Calculated properties

compound & method & remark & result \\
\hline
the gas-phase ion-pair formation e⁻ + HfCpF → HfCp⁺ + F⁻ + e⁻ & ωB97M-V//ωB97X-D3(BJ) & not checked against measurements; spin-contaminated; a ground state's spin is unsure & minimum energy thermochemically required for the reaction at 0 K 9.57 eV \\
H⁻ formation from gas-phase PH⁻ by P atom loss & ωB97M-V//ωB97X-D3(BJ) & not checked against measurements & 0 K dissociation energy 3.36 eV \\
cleavage of the GaCl(OH)–OH bond in gas-phase GaCl(OH)$_{2}$ & ωB97M-V//ωB97X-D3(BJ) & not checked against measurements & BDE(0 K) 4.24 eV \\
the gas-phase dissociative electron attachment e⁻ + SiCl2(OH) → SiCl2⁻ + OH & B2GP-PLYP-D3(BJ)//ωB97X-D3(BJ) & not checked against measurements & minimum energy thermochemically required for the reaction at 0 K 2.41 eV \\